First-principles data

| Compound | System | Functional | Remark | Result |
|---|---|---|---|---|
| reaction MoF* → Mo* + F* on Mo(321) precovered with 5.4 F per nm² | 1.11 nm² cell | r²SCAN+rVV10//rev-vdW-DF2 | the same calculation in rev-vdW-DF2 missed its lab check on clean surfaces' barriers; the layer rearranges into a higher form than its reference, and a lower one may exist | activation barrier from the adsorbed reactant 0.60 eV |
| Al(CH<sub>3</sub>CH(CH<sub>2</sub>)CH<sub>3</sub>)2F* decomposition to Al(CH<sub>3</sub>CH(CH<sub>2</sub>)CH<sub>3</sub>)F* and CH<sub>3</sub>CH(CH<sub>2</sub>)CH<sub>3</sub>* on the Al-terminated (110) surface of Al<sub>3</sub>Ti | - | rev-vdW-DF2 | this method missed its lab check | activation barrier from the adsorbed reactant 0.23 eV; energy of the transition state relative to the gas-phase reactant -1.36 eV |
| the reaction H2* → 2 H* on Hf/N-terminated HfN(100) | - | RPBE//rev-vdW-DF2 | the program warned about an electronic state | activation barrier from the adsorbed reactant 0.58 eV; energy of the transition state relative to the gas-phase reactant 0.63 eV |
| dissociation of adsorbed CH<sub>3</sub>C(C)CH<sub>2</sub> into adsorbed CH<sub>3</sub>C(C)CH and H on Ru(10-15) | - | r²SCAN+rVV10//rev-vdW-DF2 | the same calculation in rev-vdW-DF2 missed its lab check | activation barrier from the adsorbed reactant 0.32 eV |
| reaction C2H6* → 2 CH3* on Si-terminated MnP-type RhSi(011) (axes b < a < c) | - | optB88-vdW//rev-vdW-DF2 | the same calculation in rev-vdW-DF2 missed its lab check | activation barrier from the adsorbed reactant 2.26 eV; energy of the transition state relative to the gas-phase reactant 1.93 eV |
| the reaction SiClCH3* → CH3* + SiCl* on Si-terminated C54-TiSi2(111) | - | r²SCAN+rVV10//rev-vdW-DF2 | the same calculation in rev-vdW-DF2 missed its lab check | activation barrier from the adsorbed reactant 1.39 eV |
| the reaction NH2* → NH* + H* on Ru/Si-terminated CsCl-type RuSi(110) | - | RPBE//rev-vdW-DF2 | - | activation barrier from the adsorbed reactant 1.22 eV |
| the reaction SiCl3F* → SiCl3* + F* on Si-terminated NiSi2(111) | - | rev-vdW-DF2 | this method missed its lab check; only an estimate, as no saddle converged | activation barrier from the adsorbed reactant 0.80 eV; energy of the transition state relative to the gas-phase reactant 0.40 eV |
| CCCCC* fragmentation step giving CCC* + C2* on an Ir(111) slab | - | optB88-vdW//rev-vdW-DF2 | the same calculation in rev-vdW-DF2 missed its lab check | activation barrier from the adsorbed reactant 1.83 eV |
| reaction Si3H8* → SiH3SiH2* + SiH3* on Mo/Si-terminated tetragonal MoSi2(110) | - | RPBE//rev-vdW-DF2 | an adsorbate has partly split; it probably has a faster way to split | activation barrier from the adsorbed reactant 0.15 eV |
| dissociation of adsorbed SiHCl<sub>3</sub> into SiHCl<sub>2</sub>* and Cl* on Si-terminated Mo<sub>5</sub>Si<sub>3</sub>(110) | - | RPBE//rev-vdW-DF2 | the reactant is unbound in this method, so this means little | activation barrier from the adsorbed reactant 0.69 eV |
| H–N bond cleavage in adsorbed NH on W(110), leaving H* and N* | - | r²SCAN+rVV10//rev-vdW-DF2 | the same calculation in rev-vdW-DF2 missed its lab check | activation barrier from the adsorbed reactant 1.28 eV |
| Al(CH<sub>3</sub>)<sub>3</sub>Cl* fragmentation step giving Al(CH<sub>3</sub>)<sub>2</sub>Cl* + CH<sub>3</sub>* on an Al<sub>3</sub>Sc(111) slab with an Al/Sc mixed termination | - | rev-vdW-DF2 | this method missed its lab check; an adsorbate has partly split | activation barrier from the adsorbed reactant 0.49 eV |
| SiBr<sub>2</sub>CH<sub>3</sub>(a) → CH<sub>3</sub>(a) + SiBr<sub>2</sub>(a) at the Si-terminated TaSi<sub>2</sub>(10-12) surface | - | r²SCAN+rVV10//rev-vdW-DF2 | the same calculation in rev-vdW-DF2 missed its lab check | activation barrier from the adsorbed reactant 0.84 eV |
| the reaction Al(CH3CH(CH2)CH3)2F* → Al(CH3CH(CH2)CH3)2* + F* on Al-terminated Al3Ta(110) | - | RPBE//rev-vdW-DF2 | the top lies below the separated reactants or products | activation barrier from the adsorbed reactant 0.62 eV; energy of the transition state relative to the gas-phase reactant 0.13 eV |
| RhCl(CO)<sub>2</sub>(a) → RhCl(CO)(a) + CO(a) on Rh(111) precovered with 6.0 × 10¹⁴ NH/cm² | 1.01 nm² cell | optB88-vdW//rev-vdW-DF2 | the same calculation in rev-vdW-DF2 missed its lab check on clean surfaces' barriers; the layer rearranges into a higher form than its reference, and a lower one may exist | activation barrier from the adsorbed reactant 0.38 eV; energy of the transition state relative to the gas-phase reactant -2.77 eV; energy of the transition state less that on the clean surface, both relative to the gas 0.49 eV |
| reaction Ti(N(CH3)2)2(NH2)Cl* → Ti(N(CH3)2)2Cl* + NH2* on N/Ti-terminated TiN(100) | - | rev-vdW-DF2 | this method missed its lab check | activation barrier from the adsorbed reactant 1.56 eV |
| the reaction SiH3Cl* → SiH3* + Cl* on Ni/Si-terminated NiSi(010) (axes b < a < c) | - | r²SCAN+rVV10//rev-vdW-DF2 | the same calculation in rev-vdW-DF2 missed its lab check | activation barrier from the adsorbed reactant 0.19 eV; energy of the transition state relative to the gas-phase reactant -0.95 eV |
| loss of a C atom from CH<sub>2</sub>C* to give CH<sub>2</sub>* + C* on an Al-terminated θ-CuAl<sub>2</sub>(001) slab | - | optB88-vdW//rev-vdW-DF2 | the same calculation in rev-vdW-DF2 missed its lab check | activation barrier from the adsorbed reactant 1.62 eV |
| scission of CH<sub>3</sub>CHCH<sub>2</sub>* into CH<sub>3</sub>CHCH* and H* on γ-TiAl(110) terminated by Al | - | r²SCAN+rVV10//rev-vdW-DF2 | the same calculation in rev-vdW-DF2 missed its lab check; the slab's lower magnetic state isn't used | activation barrier from the adsorbed reactant 0.53 eV; energy of the transition state relative to the gas-phase reactant 0.08 eV |
| WO<sub>2</sub>Cl<sub>2</sub>(ads) → WO<sub>2</sub>Cl(ads) + Cl(ads) on Si-terminated tetragonal WSi<sub>2</sub>(112) | - | RPBE//rev-vdW-DF2 | it probably has a faster way to split | activation barrier from the adsorbed reactant 0.47 eV; energy of the transition state relative to the gas-phase reactant -0.98 eV |
| CH<sub>2</sub>CCHCH* dissociation to CH<sub>2</sub>CCHC* + H* on Si-terminated PtSi(011) (cell axes ordered b < a < c) | - | r²SCAN+rVV10//rev-vdW-DF2 | the same calculation in rev-vdW-DF2 missed its lab check | activation barrier from the adsorbed reactant 2.42 eV |
| elementary step Ir(CH<sub>2</sub>CHCH<sub>2</sub>)<sub>2</sub>* → Ir(CH<sub>2</sub>CHCH<sub>2</sub>)(CH<sub>2</sub>CHCH)* + H* at the Al/Ir-terminated (110) surface of IrAl | - | r²SCAN+rVV10//rev-vdW-DF2 | the same calculation in rev-vdW-DF2 missed its lab check; a bond is so stretched that an adsorbate may be little more than its pieces | activation barrier from the adsorbed reactant 0.04 eV |
| elementary step CH<sub>3</sub>CCH* → CH<sub>3</sub>CC* + H* at the Al/Ni-terminated (110) surface of NiAl | - | r²SCAN+rVV10//rev-vdW-DF2 | the same calculation in rev-vdW-DF2 missed its lab check | activation barrier from the adsorbed reactant 1.31 eV; energy of the transition state relative to the gas-phase reactant -0.98 eV |
| the reaction SiHF2* → SiHF* + F* on Co/Si-terminated CoSi(100) | - | optB88-vdW//rev-vdW-DF2 | the same calculation in rev-vdW-DF2 missed its lab check | activation barrier from the adsorbed reactant 0.70 eV |
| SiH<sub>2</sub>SiH<sub>2</sub>* → 2 SiH<sub>2</sub>* on Si-terminated Mo<sub>3</sub>Si(110) | - | optB88-vdW//rev-vdW-DF2 | the same calculation in rev-vdW-DF2 missed its lab check; a lower path, on which other bonds change too, may exist | activation barrier from the adsorbed reactant 0.63 eV |
| the reaction C2H6* → 2 CH3* on Si-terminated CoSi2(111) | - | RPBE//rev-vdW-DF2 | only an estimate, as no saddle converged; the reactant is unbound in this method, so this means little | activation barrier from the adsorbed reactant 2.38 eV |
| dissociation step Mo(NH<sub>3</sub>)Br<sub>2</sub>(ad) → MoBr<sub>2</sub>(ad) + NH<sub>3</sub>(ad) on β-Mo<sub>2</sub>N(001) with mixed Mo/N termination | - | r²SCAN+rVV10//rev-vdW-DF2 | the same calculation in rev-vdW-DF2 missed its lab check | activation barrier from the adsorbed reactant 0.89 eV |
| Cu(C<sub>2</sub>H<sub>4</sub>)(ads) → Cu(ads) + C<sub>2</sub>H<sub>4</sub>(ads) on Cu(111) | - | r²SCAN+rVV10//rev-vdW-DF2 | the same calculation in rev-vdW-DF2 missed its lab check | activation barrier from the adsorbed reactant 0.92 eV |